hexagonal lanthana, vanadium replacing lanthanum, charge 0, spin 1, about C3v symmetry, nucleus: La with 7 O at 2.34 to 2.73 Å, 3.39 Å from the atom with the most spin, mean of 3 alike / r2SCAN on HSE06 geometries (remark: hardly checked against measurements for such a metal; the isotropic part lacks core polarization) / isotropic HFCC for lanthanum-139: 12.3 MHz / lanthanum-139 axial hyperfine parameter b (with A∥ = a + 2b): 0.36 MHz